Calculated properties

When monoclinic Al5IrTa2 in C2/m, monoclinic (+3.6% uniaxial strain along [010]) is calculated with HSE06, the volume per atom is 16.1 Å^3/atom.
When monoclinic Sn2Cu3NiCo2 in Pm, monoclinic (-0.5% uniaxial strain along [001]) is calculated with SOGGA11, the net magnetization is 0.18 Bohr magnetons per atom.
We ran SevenNet-l3i5 (machine-learned potential) on YAlO2S in P4mm and found that its lowest Γ-point phonon frequency excluding acoustic modes (imaginary reported as negative) is 201.7 cm^-1.
We ran r2SCAN-L on monoclinic NbSr4Sb3O14 in Cm, monoclinic (+2% biaxial strain in the (001) plane) and found that its calculated minimum direct band gap is 0.763 eV.
We ran MGGAC on TiVO4 in I41md and found that its density of states within about 0.4 eV of the Fermi energy is 0.287 states/eV per atom, its spin polarization P close to the Fermi level is 99.99 % and its largest local spin magnetic moment μ_spin is 1.063 μB.
We ran LAK on trigonal Al2Cr6O in P-3m1, trigonal (remark: doubtful: it includes the strain energy of another functional's geometry) and found that its formation energy from the elements is 0.17 eV atom⁻¹.
When MgCd3S3Se in Fmmm is calculated with PBEsol, the formation energy from the elements is -0.73 eV atom⁻¹.
When monoclinic Pd4VTi in C2/m, monoclinic is calculated with r2SCAN, the volume per atom is 14.6 Å^3/atom.
When tetragonal AlCu8 in I4/mmm, tetragonal is calculated with HSE06, the bulk modulus B is 128 GPa.
We ran v2-sregTM on Ta3Pd2 in I4/mmm (+3% biaxial strain in the (100) plane) and found that its calculated energy band gap is 0.00 eV.
When tetragonal HgCdMg2Te4 in I-4, tetragonal is calculated with HSE06, the volume per atom is 34.5 Å^3/atom.
We ran HSE06 on orthorhombic CaSrBa2P2O in Cmcm, orthorhombic and found that its mass density is 4.215 g/cm3, its mean NN distance is 2.739 Å, its unit cell dimension a is 16.71 Å, its cell length b is 6.742 Å and its lattice parameter c is 6.718 Å.
When monoclinic C2H9N4O4P in Cc, monoclinic (at 2 GPa) is calculated with r2SCAN+D3(BJ) (remark: doubtful), the average electron effective mass is 3.83 mₑ.
When Sr2CrTaO6 in I4/m is calculated with LAK (remark: not the ground state), the largest local spin magnetic moment μ_spin is 2.787 μB.
When cubic VK3Te4 in I-43m, cubic is calculated with r2SCAN, the average electron effective mass is 0.89 mₑ.
We ran HSE06 on tetragonal Pb3SnSSe3 in I4mm, tetragonal and found that its onset energy of strong light absorption (abs. coeff. 10/μm) is 1.494 eV, its reflectivity at 589 nm is 46.66 %, its real refractive index (589 nm) is 4.913, its extinction coefficient κ (λ = 589 nm) is 1.371, its real refractive index (193 nm) is 0.880 and its extinction coefficient κ (λ = 193 nm) is 1.619.